{"compound": "rutile GeO2", "system": "gallium at the germanium position next to silicon at the germanium position (Ga_Ge–Si_Ge), charge 0, spin 1/2, about Cs symmetry, nucleus: Ge with 6 O at 1.88 to 1.93 Å, 4.29 Å from the atom with the most spin", "method": "PBEsol on HSE06 geometries", "quadrupole coupling eQVzz/h of ⁷³Ge [MHz]": 13.2, "net spin on the atom (in its Voronoi cell) [electrons]": -0.001}